DFT results

With a collision-limit estimate on PBE0-D3(BJ), we obtain for the gas-phase reaction InF3(C2H4) → InF3 + C2H4 (remark: not checked against measurements) a log₁₀ of the upper-bound high-pressure-limit rate coefficient in s⁻¹ at 200 °C of 8.0, a log₁₀ of the upper-bound high-pressure-limit rate coefficient in s⁻¹ at 300 °C of 9.4 and a log₁₀ of the upper-bound high-pressure-limit rate coefficient in s⁻¹ at 400 °C of 10.3.
Calculations on solid Ru(C18H30)(cod) (C18H30 has SMILES CCc1c(CC)c(CC)c(CC)c(CC)c1CC) (molecular crystal, space group P-1, 2 formula units per primitive cell) with rev-vdW-DF2 (remark: this method missed its lab check on differences between like compounds; this functional's sublimation energies depend on the pseudopotentials) yield a static-lattice sublimation energy of 149.5 kJ/mol, a ΔH_subl at 298 K (est., static energy less 2RT) of 144.5 kJ/mol, a static sublimation energy without molecular relaxation of 157.1 kJ/mol and an energy change upon gas-phase geometry optimization of a molecule extracted from the crystal of -7.6 kJ/mol.
With r2SCAN+SOC + Boltzmann transport with a constant mean free path, we obtain for La2CuGe6 (Amm2) (r2SCAN structure, axes b < a < c) (remark: the same calculation in r2SCAN missed its lab check; so anisotropic that a polycrystal's value can lie far from the mean) an effective carrier density derived from the magnitude of the averaged Hall coefficient at 295 K of 0.611 ×10²² cm⁻³ and a ratio of Hall mobility to mean free path (in nm) at 295 K of 3.97 cm² V⁻¹ s⁻¹.
With LAK on r2SCAN geometries, we obtain for a Ga atom (neighbours O at 1.77, 1.80 and 1.88 Å; nearest metal Ga at 2.87 Å; 1.7 Å from the defect) at an O vacancy (charge +1; the missing O was bonded to 3 Ga; nearest metals Ga at 1.7 Å, Ga at 1.9 Å, Ga at 2.2 Å, Ga at 3.4 Å and Ga at 3.5 Å) in amorphous InGaZnO_x (In/Ga/Zn molar ratio 1/3/2) (remark: a learned potential made the glass; this form is never the stable one in HSE06) a spin-up minus spin-down s-electron count in the atomic PAW sphere of 0.018 electrons, a p spin population ρ_p inside the atom's PAW sphere of 0.045 electrons and a local d spin magnetization in the PAW sphere of 0.015 electrons.
With rev-vdW-DF2 on r2SCAN+rVV10 geometries, we obtain for one V atom on a substrate-free 1T-SnS2 single layer with an isolated S vacancy in the upper atomic plane of S (remark: not checked against measurements; a trap on the path costs more to leave; from below, a trap on the path costs more to leave; assumes that the spin changes freely) a ΔE‡ for downward passage through the sheet, relative to the landing site on the upper face of 1.18 eV and a ΔE‡ for upward passage through the sheet, relative to the landing site on the lower face of 1.56 eV.
With LAK + Landauer transport, we obtain for Cl substituted for Ti at the (101) twin boundary in TiSi2 (C54 structure) (1.24 solutes/nm², a < b < c setting) (remark: the same calculation in r2SCAN missed its lab check on pure metals' clean boundaries; may not be converged) an additional specific resistance due to the solute of 0.595 fΩ m², a specific resistance of 1.56 fΩ m², an average reflection probability R of 50.2 % and a ballistic Landauer conductance per unit area of 0.3220 ×10¹⁵ S/m².
Calculations on the gas-phase dissociation SnH3(NHMe)⁻ → SnH3⁻ + NHMe with ωB97M-V//ωB97X-D3(BJ) (remark: not checked against measurements; the ion is at best metastable) yield a D(0 K) of 0.61 eV.
With r2SCAN+rVV10, we obtain for a full inhibitor layer of isopropanol (bound by iPrOH + OH* → C3H7O* + H2O) on amorphous HfO2 with 6.7 OH per nm² (1.19 nm² cell, 5.0 molecules per nm²) (remark: one patch of a glass that a learned potential made; the full layer is unfavourable at 200 °C and 100 Pa) a mean O-Hf bond length to the surface of 2.15 Å, a mean charge of a molecule's largest adsorbed fragment from Bader analysis of -0.70 e and an inhibitor-induced change in the dipole moment of the cell, relative to the uninhibited surface, positive if its positive end points away from the surface of 0.24 e Å.
Calculations on bond cleavage in CH3C(CH2)2NH2* yielding CH3C(CH)(CH2)NH2* and H* on the Mo/N-terminated (001) facet of β-phase Mo2N with harmonic transition-state theory on rev-vdW-DF2 (remark: this method missed its lab check on barriers) yield a log10 of the rate constant of the forward reaction in s⁻¹ at 200 °C of 7.0, a log10 of the rate constant of the forward reaction in s⁻¹ at 300 °C of 8.0, a log10 of the rate constant of the forward reaction in s⁻¹ at 400 °C of 8.8 and a log10 k_b (s⁻¹ per site, unit coverages) at 300 °C of 6.8.
Calculations on t-ZrO2:Cd (P42/nmc) with 6.25% Cd on the cation sublattice and 3.12% charge-compensating V_O on the O sublattice (zero stress, one Zr30Cd2O62 special quasirandom structure (SQS)) with r2SCAN+rVV10 yield an average Bader charge per Cd atom of 1.36 e, an average Bader charge per Zr atom of 2.69 e and an average Bader charge per O atom of -1.35 e.
Calculations on the gas-phase reaction [V(OH)4]2 → 2 V(OH)4 with a collision-limit estimate on ωB97M-V//PBE0-D3(BJ) (remark: not checked against measurements; a ground state's spin is unsure) yield a log₁₀ of the upper-bound high-pressure-limit rate coefficient in s⁻¹ at 200 °C of 10.2 and a log₁₀ of the upper-bound high-pressure-limit rate coefficient in s⁻¹ at 300 °C of 12.0.
With DFT-r2SCAN, we obtain for the (201)[010] symmetric tilt grain boundary in β-Sn (remark: not checked against measurements; r2SCAN puts another bulk phase lower; a lower structure may exist; may depend on the cell's size; the boundary is a wide layer) an ideal work of separation referenced to relaxed pristine surfaces of 0.77 J/m^2.
With ωB97X-D3(BJ), we obtain for gaseous Ru(CH3)Cp a total dipole moment of 1.45 D.
Calculations on MoO2Cl2 adsorbed on a full inhibitor layer of butylphosphonic acid (bound by BuPO3H2 + OH* → PC4H10O3* + H2O; 3.4 per nm²) on amorphous SiO2 with 4.1 OH/nm² (1.45 nm² of surface per supercell) with transition-state theory on ωB97M-V//r2SCAN+rVV10 (remark: not checked against measurements; one patch of a glass that a learned potential made; the slab has a lower form; with estimated vibrations) yield an activation energy for molecular desorption from the Arrhenius equation at 400 °C of 0.87 eV, a lg(k_des/s⁻¹), molecular desorption, T = 250 °C of 8.9, a lg(k_des/s⁻¹), molecular desorption, T = 400 °C of 10.8 and a lg(k_des/s⁻¹), molecular desorption, T = 550 °C of 12.0.
Calculations on the Tc–Pb pair (neutral atoms, isolated) (lowest unrestricted SCF solution located) with scalar-relativistic r2SCAN yield a number of unpaired electrons (n_α − n_β) at r = 1.5 Å of 1, a number of unpaired electrons (n_α − n_β) at r = 1.6 Å of 3 and a number of unpaired electrons (n_α − n_β) at r = 1.8 Å of 3.
With ωB97M-V//ωB97X-D3(BJ), we obtain for the reaction RuO2Br(g) + e⁻ → RuOBr⁺(g) + O⁻(g) + e⁻ (remark: not checked against measurements; unsure, as CCSD(T) disagrees; a ground state's spin is unsure) a thermochemical reaction threshold ΔE(0 K) of 12.15 eV.
With r2SCAN-D4//ωB97X-D3(BJ), we obtain for electron-impact ion-pair formation from gas-phase C2H5Cl yielding CH2Cl⁺ and CH3⁻ (parent molecule: chloroethane) (remark: not checked against measurements) a thermochemical reaction threshold ΔE(0 K) of 12.47 eV.
Calculations on an O atom (bonded to 1 In, 1 Ga and 1 Zn at 1.84 to 2.08 Å) in low-density a-InGaZnO4 (ρ = 5.24 g/cm³) (melt-quench model no. 6, without defects) with HSE06 on r2SCAN geometries (remark: such values missed their lab check; a learned potential made the glass) yield a C_Q(¹⁷O) of 5.11 MHz.
With PBEsol on r2SCAN geometries, we obtain for Ni replacing Ta (Ni(Ta)) in cubic tantalum carbide (Fm-3m) (rich conditions defined by equilibrium with the elemental solids or by vacancy formation energies falling to zero, other intermetallic or compound phases disregarded) (remark: not checked against measurements) a heat of solution of bulk nickel at the Ta-rich limit of 2.87 eV and a heat of solution of bulk nickel at the C-rich limit of 2.44 eV.
Calculations on beta-ZrSi (Cmcm) with r2SCAN+SOC (remark: not checked against measurements) yield a λ of 0.169, a transport electron-phonon coupling constant λ_tr along a of 0.162, a λ_tr along the b axis of 0.170, a λ_tr along the c axis of 0.168 and an ω_log of 25.3 meV.
With optB88-vdW//rev-vdW-DF2, we obtain for the reaction Mo(C6H6)2* → Mo(cyclo[CCHCHCHCHCH])(C6H6)* + H* on Mo(110) (remark: this method puts whole depositions too far uphill) a reaction energy relative to isolated adsorbed species, without coadsorbate interactions of -3.44 eV.
Calculations on trimethyl(pyrrolidino)silane adsorbed on Si(100)-(2×1), with one H on each dimer atom (molecular adsorbate, areal density 0.85 nm⁻²) with ωB97M-V//r2SCAN+rVV10 (remark: not checked against measurements) yield an adsorption energy (negative if bound) of -0.60 eV.
Calculations on the reaction Ru(tmm)(CO)3 → Ru(tmm)(CO)2* + CO* (Ru(tmm)(CO)3 = tricarbonyl(trimethylenemethane)ruthenium) at a full inhibitor layer of pyridine (bound by pyridine → pyridine*; 2.5 per nm²), less one molecule per cell, on bare ruthenium(0001) (A = 1.57 nm², P = 10 Pa) with transition-state theory on rev-vdW-DF2//r2SCAN+rVV10 (remark: not checked against measurements; with estimated vibrations) yield a log₁₀ of the net reaction rate per surface site (s⁻¹) at 150 °C, side reactions ignored of 4.2, a log₁₀ of the net reaction rate per surface site (s⁻¹) at 250 °C, side reactions ignored of 4.2 and a log₁₀ of the net reaction rate per surface site (s⁻¹) at 350 °C, side reactions ignored of 4.1.
With transition-state theory on r2SCAN+rVV10, we obtain for the reaction O-[C4H12NSi]* + Mo(NtBu)2(NMe2)2 → O-Mo(NtBu)2(NMe2)* + [C4H12NSi]NMe2 (Mo(NtBu)2(NMe2)2 = bis(tert-butylimido)bis(dimethylamido)molybdenum) at a full inhibitor layer of bis(dimethylamino)dimethylsilane (bound by SiMe2(NMe2)2 + H* → SiC4H12N* + C2H7N; 1.8 per nm²) on amorphous Al2O3 with 7.2 OH/nm² (A = 1.11 nm², P = 10 Pa) (remark: not checked against measurements; a higher saddle may lie on the way; an unconfirmed saddle; crowded by its periodic images; one patch of a glass that a learned potential made; the slab has a lower form; with estimated vibrations) a log10 of the attempt frequency for reaction from the adsorbed state in s⁻¹ at 250 °C of 9.5 and a log10 of the rate constant from the adsorbed state in s⁻¹ at 250 °C of -23.4.
With HSE06 ΔSCF on r2SCAN+rVV10 geometries, we obtain for a Cl atom (in ClMoO2; bonded to Mo) of the adsorbed product of the step O-H* + MoO2Cl2 → O-MoO2Cl* + HCl on hydroxylated (-111) face of monoclinic-phase ZrO2 bearing 4.5 bridging OH groups per square nanometer (adsorption density 0.75 nm⁻²) (remark: not checked against measurements; the product may have lower forms) a chemical shift ΔE_b of the chlorine 2p3/2 binding energy relative to chlorine bonded to molybdenum in MoO2Cl2 vapour of -2.61 eV.
Calculations on an O atom (bonded to 3 In and 1 Zn; to 2 In and 1 Zn without the defect; 3.75 Å from the defect) at an O vacancy holding one H (charge -1; as H on metal; the missing O was bonded to 1 Ga and 2 Zn; nearest metals Zn at 1.6 Å, Ga at 1.6 Å, Zn at 2.2 Å, Zn at 2.6 Å and In at 3.3 Å) in amorphous InGaZnO_x (In/Ga/Zn molar ratio 2/1/1) with DFT-r2SCAN (remark: not checked against measurements; a learned potential made the glass; the structure isn't a minimum in HSE06; it may ionize in a larger cell; metals trap two of the electrons, and in HSE06 such forms are almost never as stable as charge +1; without the cell's charged background, about 0.2 eV higher per unit of positive charge; with the core hole its sign may differ) yield an initial-state ΔBE(O 1s) vs. the O mean in the defect-free film of -0.19 eV and an initial-state chemical shift of the O 1s XPS binding energy from the same atom's defect-free value of -0.32 eV.
With r2SCAN + T-matrix and Boltzmann transport, we obtain for Li replacing Ga (Li(Ga)) in gallium nitride (charge state -2, free-carrier scattering neglected, defect concentration 1 × 10²⁰ cm⁻³) (remark: this method missed its lab check on dopants that give free carriers) a mean phonon-defect scattering rate at 1 THz (mass perturbation only) of 0.035 ns⁻¹, a mean phonon-defect scattering rate at 1.5 THz (mass perturbation only) of 0.17 ns⁻¹, a mean phonon-defect scattering rate at 2 THz (mass perturbation only) of 0.51 ns⁻¹, a mean phonon-defect scattering rate at 3 THz (mass perturbation only) of 2.3 ns⁻¹, a mean phonon-defect scattering rate at 4 THz (mass perturbation only) of 7.1 ns⁻¹ and a mean phonon-defect scattering rate at 6 THz (mass perturbation only) of 45 ns⁻¹.
Calculations on initially bare Pt(111), after adsorbing 7.5 H per nm² (0.80 nm² cell) with r2SCAN+rVV10 (remark: r2SCAN+rVV10's magnetism here may be an artefact) yield a mean QTAIM (Bader) atomic charge of added H bonded to 1 Pt of 0.03 e and a ⟨d(H–Pt)⟩ for added H bonded to 1 Pt of 1.543 Å.
Calculations on substitutional F (F(C)) in cubic diamond (carbon) with r2SCAN with HSE06 band edges (remark: a further charge may be stable) yield a minimum stable charge q_min of -1 e.
Calculations on an O atom (bonded to 1 In and 2 Zn; 3.24 Å from the defect) at an O vacancy holding two H (charge 0; as two H on metals; the missing O was bonded to 3 In; nearest metals In at 2.0 Å, In at 2.3 Å, In at 2.8 Å, Zn at 3.5 Å and Zn at 3.6 Å) in non-crystalline In-Zn oxide of metal composition In:Zn = 1:5 with HSE06 on r2SCAN geometries (remark: such values missed their lab check; a learned potential made the glass) yield a C_Q(¹⁷O) of 3.87 MHz.
With DFT-r2SCAN, we obtain for an O vacancy (charge +1; the missing O was bonded to 2 In and 2 Zn; nearest metals In at 1.7 Å, Zn at 2.0 Å, Zn at 2.3 Å, Ga at 3.0 Å and In at 3.1 Å) in amorphous In-Ga-Zn oxide (In:Ga:Zn = 1:1:4) (remark: not checked against measurements; a learned potential made the glass; this form is never the stable one in HSE06) a standard deviation of the full EPR spectrum due to In, Ga and H hyperfine splittings of 239.6 mT, an overall ESR hyperfine broadening from In, Ga and H nuclei (standard deviation σ, single dominant nucleus excluded) of 10.0 mT and a spin participation ratio (as a fraction of a cell of about 160 atoms) of 0.071.
With r2SCAN-D4//ωB97X-D3(BJ), we obtain for the gas-phase dissociative ionization e⁻ + SiFCl2I → SiCl2I + F⁺ + 2 e⁻ (remark: not checked against measurements) a thermochemical reaction threshold ΔE(0 K) of 23.80 eV.